First-principles data

We ran PET-OMat-S (machine-learned potential) on monoclinic CoPd3GeSi3 in Pm, no. 6 and found that its wavenumber of the lowest-lying optical phonon at the Brillouin zone centre (negative if imaginary) is 92.08 cm^-1. We ran GFN1-xTB (tight binding) on TiO2 in P3221 (-1.2% biaxial strain in the (11-20) plane) and found that its strain energy is 1.212 meV/atom and its mean biaxial stress (tension positive) is -0.797 GPa. When cubic elemental iron (Fe) in Fm-3m, no. 225 is calculated with LDA (remark: doubtful), the C44 is 279.9 GPa, the ν (Hill average) is 0.256, the polycrystalline P-wave velocity is 7.970 km s⁻¹, the aggregate shear-wave velocity VS is 4.563 km s⁻¹ and the Debye temperature (elastic) is 709.5 K. In the lab, Fe (Im-3m) shows a longitudinal speed of sound of 5960 m/s and a transverse speed of sound of 3.2 km/s (isotropic average). In the lab, Fe (phase not stated) shows a Debye temperature of 453 K (calorimetric, average over temperature range). In the lab, Fe (α) shows a Poisson's ratio of 0.29 (298 K, isotropic solid). We ran PBE on rhombohedral InAlSb2 in R3m, no. 160 (fixed GaAlSb2 cell) and found that its Voigt–Reuss–Hill shear modulus is 23.80 GPa, its Hill-averaged Young's modulus is 63.66 GPa, its C11 is 101.8 GPa, its C12 is 49.01 GPa and its C13 is 44.09 GPa. When a 2D sheet of manganese dibromide (MnBr2) (+1.5% in-plane biaxial strain) is calculated with PBE (remark: without LO-TO splitting), the highest optical phonon frequency at Γ is 211 cm^-1. We ran PBE on cubic MnCoAlSi in F-43m, no. 216 (remark: without LO-TO splitting) and found that its highest optical phonon frequency at Γ is 366 cm^-1. When monoclinic Cd2MnZnTe4 in Cm, no. 8 (under uniaxial strain of +2% in the [100] direction) is calculated with PBEsol, the highest spin moment of any atom is 4.210 μB, the strain energy is 1.964 meV/atom and the applied uniaxial stress (σ > 0 for tension) is 1.024 GPa. When trigonal Si3Ge2Sn in P3m1, no. 156 (under uniaxial strain of +0.75% in the [1-100] direction) is calculated with HSE06, the theoretical electronic band gap is 0.17 eV. We ran MACE-MPA-0 (machine-learned potential) on tetragonal Ru2Ni in P4/nmm, no. 129 (remark: without LO-TO splitting) and found that its highest optical phonon frequency at Γ is 233 cm^-1. We ran PBE on trigonal InVC2 in P3m1, no. 156 (under uniaxial strain of -1% in the [0001] direction) and found that its cell length a is 3.515 angstrom, its unit-cell parameter c is 10.44 angstrom, its volumetric mass density is 5.645 g/cm3, its ⟨dNN⟩ is 1.995 angstrom, its shortest C–neighbor distance in the first coordination shell is 1.829 angstrom and its longest C–X distance (X = first-shell neighbor) is 2.212 angstrom. When tetragonal MoVN2 in P4/mmm, no. 123 (P = 15 GPa) is calculated with PBEsol, the volume per atom is 8.9 Å^3/atom. We ran LDA on β-gallium monoselenide in P63/mmc, no. 194 (P = 1 GPa) and found that its CBM effective mass is 0.32 m_0. Measurements on GaSe (hexagonal, P63/mmc) at ambient pressure find an electron mass of 0.5 m_e (in the basal plane).